At the PBEsol+DMFT level, Cr2PdTe6 (P-31m) (+1% [11-20] uniaxial strain, lateral dimensions fixed) shows a largest lasting moment of a d shell in the paramagnet of 3.153 μB and a largest instantaneous moment of a d shell of 3.407 μB.
According to PBEsol+DMFT, Fe2AlB2 MAB phase (+3.6% uniaxial deformation along [100]) has a largest lasting moment of a d shell in the paramagnet of 0.734 μB, a largest instantaneous moment of a d shell of 1.802 μB and a mass enhancement of the quasiparticles of 2.242.
At the PBEsol+DMFT level, CoPt3 (Cmmm) shows a largest lasting moment of a d shell in the paramagnet of 1.785 μB and a largest instantaneous moment of a d shell of 1.961 μB.
According to PBEsol+DMFT, RhAgP2O8 (C2/m) ((001) biaxial strain, ε = +1%) has a largest lasting moment of a d shell in the paramagnet of 0.033 μB and a largest instantaneous moment of a d shell of 1.083 μB.
According to PBEsol+DMFT, La2Ni2SnSiN2 (P4mm) has a largest lasting moment of a d shell in the paramagnet of 0.083 μB, a largest instantaneous moment of a d shell of 0.969 μB and a mass enhancement of the quasiparticles of 1.184.
At the PBEsol+DMFT level, VHf3S4Te4 (P3m1) (under +3.6% shear between [11-20] and [0001]) shows a largest lasting moment of a d shell in the paramagnet of 1.258 μB, a largest instantaneous moment of a d shell of 2.219 μB and a mass enhancement of the quasiparticles of 2.117.
At the PBEsol+DMFT level, NaPbCoH6 (F-43m) shows a largest lasting moment of a d shell in the paramagnet of 0.017 μB and a largest instantaneous moment of a d shell of 1.218 μB.
At the PBEsol+DMFT level, BaPd4O8 (R-3m) shows a largest lasting moment of a d shell in the paramagnet of 1.427 μB and a largest instantaneous moment of a d shell of 1.575 μB.
According to PBEsol+DMFT, Ni2InSn3 (Pn-3m) has a largest lasting moment of a d shell in the paramagnet of 0.027 μB, a largest instantaneous moment of a d shell of 0.945 μB and a mass enhancement of the quasiparticles of 1.117.
According to PBEsol+DMFT, CrMoPt2Ni12 (Cmmm) has a largest lasting moment of a d shell in the paramagnet of 2.400 μB, a largest instantaneous moment of a d shell of 3.034 μB and a mass enhancement of the quasiparticles of 2.322.
At the PBEsol+DMFT level, PdS2O5 (C2/c) (+2.4% biaxial strain in (010), no Poisson relaxation) shows a largest lasting moment of a d shell in the paramagnet of 0.000 μB and a largest instantaneous moment of a d shell of 0.793 μB.
At the PBEsol+DMFT level, FePd2Ni5 (I4/mmm) (at 6 gigapascals) shows a largest lasting moment of a d shell in the paramagnet of 2.584 μB and a largest instantaneous moment of a d shell of 2.793 μB.